Calculated properties

- SrPt2In3 (Cmcm): PET-MAD-S 1.6 (machine-learned potential) ΔE_f -0.67 eV/atom
- Pu₂SeS (P4/mmm): PBEsol V/N 22.5 Å³/atom
- Pt₃Cu₈ (C2/m), neutral copper antisite on the platinum site (CuPt) (next to 11 Cu and 1 Pt), supercell size: 33 atoms: r2SCAN+SOC electronic DOS in a window of about ±0.4 eV centered on the Fermi energy 0.346 states/eV per atom
- TaIrSi (Pnma), neutral Si vacancy, 24-atom cell: r2SCAN electronic DOS in a window of about ±0.4 eV centered on the Fermi energy 0.462 states/eV per atom
- BaPdSiGe2 (I4mm): PBEsol V/N 20.4 Å³/atom
- Ta₄Mo₃ (R3̄m), titanium dopant on a tantalum site (TiTa) (site 1 of 2), 1-in-16 replacement: SevenNet-0 (machine-learned potential) substitutional energy -0.14 eV
- MgTa₂O₆ (C2/m): r2SCAN (remark: doubtful) harmonic average of the effective mass of holes over crystal directions 2.780 m0
- Ta₆AlGe (Pm3̄): rev-vdW-DF2 electronic DOS in a window of about ±0.4 eV centered on the Fermi energy 1.068 states/eV per atom
- Pb₂CdSnTe₄ (P4mm), bismuth dopant on a tellurium site (BiTe) (next to 1 Cd, 1 Pb and 4 Sn), 1-in-16 replacement: r2SCAN unit-cell parameter a 4.534 angstrom, c 12.71 angstrom, average bond length at the dopant site (6 nearest neighbors) 3.187 angstrom, volumetric strain based on volume per atom 0.082 %
- PbSnS₂ (P3m1), neutral sulfur-site vacancy (VS) (next to 3 Pb), supercell size: 36 atoms: rev-vdW-DF2 electronic DOS in a window of about ±0.4 eV centered on the Fermi energy 0.128 states/eV per atom
- A-type Y2O3 (P-3m1), (10-11) surface, 16.6 Å film: HISS ionization potential (IP) 2.87 eV
- Pb₃SnS₂Se₂ (Pmm2), neutral lead-site vacancy (VPb) (site 2 of 3), supercell size: 32 atoms: HSE06 calculated maximum gap around the Fermi energy 0.439 eV, calculated energy gap between occupied and unoccupied states 0.000 eV